Relaxed structures from a DFT study of Ru(PhEt)(chd) adsorbed on Ru(10-15) precovered with 5.9 O per nm²

They can include metastable forms and reference structures, such as a clean host or a free molecule. Learned potentials proposed many of the starting structures, and made any amorphous part.

A slab (O10Ru100), relaxed in rev-vdW-DF2 with the first 50 atoms held:
110
Lattice="14.2115 0 0 -6.4626 11.9131 0 0 0 25" pbc="T T F"
Ru 7.378 0.919 6
Ru 6.086 3.301 6
Ru 4.793 5.684 6
Ru 3.501 8.067 6
Ru 2.208 10.449 6
Ru 0.273 0.148 6.134
Ru -1.02 2.53 6.134
Ru -2.312 4.913 6.134
Ru -3.605 7.296 6.134
Ru -4.897 9.678 6.134
Ru 4.793 1.058 6.803
Ru 3.501 3.441 6.803
Ru 2.208 5.824 6.803
Ru 0.916 8.206 6.803
Ru -0.377 10.589 6.803
Ru 11.899 0.287 6.937
Ru 10.607 2.67 6.937
Ru 9.314 5.053 6.937
Ru 8.022 7.435 6.937
Ru 6.729 9.818 6.937
Ru 2.208 1.198 7.607
Ru 0.916 3.581 7.607
Ru -0.377 5.963 7.607
Ru -1.669 8.346 7.607
Ru -2.962 10.729 7.607
Ru 9.314 0.427 7.741
Ru 8.022 2.81 7.741
Ru 6.729 5.192 7.741
Ru 5.437 7.575 7.741
Ru 4.144 9.957 7.741
Ru -0.377 1.338 8.411
Ru -1.669 3.72 8.411
Ru -2.962 6.103 8.411
Ru -4.254 8.485 8.411
Ru -5.547 10.868 8.411
Ru 6.729 0.567 8.544
Ru 5.437 2.949 8.544
Ru 4.144 5.332 8.544
Ru 2.852 7.714 8.544
Ru 1.559 10.097 8.544
Ru 11.25 1.477 9.214
Ru 9.957 3.86 9.214
Ru 8.665 6.242 9.214
Ru 7.372 8.625 9.214
Ru 6.08 11.008 9.214
Ru 4.144 0.706 9.348
Ru 2.852 3.089 9.348
Ru 1.559 5.471 9.348
Ru 0.267 7.854 9.348
Ru -1.026 10.237 9.348
Ru 8.677 1.628 9.996
Ru 7.381 4.004 10.005
Ru 6.08 6.376 10.014
Ru 4.787 8.77 10.04
Ru 3.496 11.157 9.995
Ru 1.55 0.848 10.108
Ru -2.33 7.992 10.098
Ru -3.606 10.357 10.132
Ru 0.267 3.222 10.162
Ru -1.014 5.61 10.156
Ru 6.076 1.758 10.799
Ru 4.785 4.148 10.812
Ru 3.487 6.503 10.797
Ru 2.18 8.902 10.847
Ru 0.887 11.293 10.806
Ru 13.148 0.97 10.914
Ru 11.862 3.369 10.913
Ru 10.596 5.734 10.918
Ru 9.303 8.118 10.921
Ru 7.992 10.513 10.944
Ru 3.515 1.89 11.643
Ru 0.916 6.665 11.596
Ru -0.37 9.062 11.649
Ru 10.593 1.158 11.74
Ru 9.298 3.516 11.738
Ru 2.176 4.285 11.679
Ru 7.975 5.887 11.733
Ru 6.756 8.264 11.686
Ru -1.664 11.43 11.65
Ru 5.377 10.645 11.831
Ru 0.879 1.954 12.434
Ru -1.739 6.74 12.377
Ru -3.131 9.21 12.423
Ru -4.239 11.492 12.354
Ru 7.991 1.275 12.462
Ru 6.676 3.652 12.478
Ru -0.332 4.495 12.467
Ru 5.489 5.999 12.51
Ru 2.895 10.786 12.492
Ru 4.147 8.527 12.564
Ru 12.533 2.146 13.141
Ru 11.24 4.603 13.11
Ru 9.893 6.853 13.087
Ru 5.566 1.451 13.242
Ru 8.645 9.378 13.165
O 2.584 1.311 13.326
Ru 4.25 3.797 13.272
O -1.506 8.458 13.265
Ru 0.319 11.08 13.307
Ru 7.362 11.603 13.278
Ru 2.839 6.103 13.409
Ru 1.579 8.555 13.396
O 1.481 4.621 13.523
O 4.497 10.239 13.615
O 4.536 7.06 13.888
O -0.112 1.433 14.13
O -1.434 3.92 14.093
O 1.845 7.183 14.644
O 0.7 9.841 14.59
O 7.736 10.208 14.572
